| crystal | symmetry | case | theory | remark | strain normal to the (0001) plane [%] |
|---|---|---|---|---|---|
| trigonal Mo$_4$Cr$_4$CN$_7$ | P3m1 | +2.4% biaxial strain in the (0001) plane | DFT (PBE) | doubtful | -1.185 |
| rhombohedral Al$_4$Hf$_3$C$_6$ | R-3m | -2.25% biaxial strain in the (0001) plane | DFT (PBEsol) | - | 1.019 |
| hcp Mg | P6$_3$/mmc | -1% biaxial strain in the (0001) plane | DFT (PBEsol) | - | 0.531 |
| trigonal Al$_6$N$_5$P | P3m1 | -1% biaxial strain in the (0001) plane | DFT (PBEsol) | - | 0.631 |
| rhombohedral Sb | R-3m | -1.2% biaxial strain in the (0001) plane | DFT (PBEsol) | - | 1.349 |
| rhombohedral CaBi$_2$SnO$_6$ | R-3 | -0.75% biaxial strain in the (0001) plane | DFT (PBE) | - | 0.331 |
| trigonal MgCdTe$_2$ | P3m1 | -1.5% biaxial strain in the (0001) plane | DFT (PBEsol) | - | 1.281 |
| trigonal Ge$_2$Ga$_2$Te$_5$ | P-3m1 | +3% biaxial strain in the (0001) plane | rev-vdW-DF2 | - | -4.387 |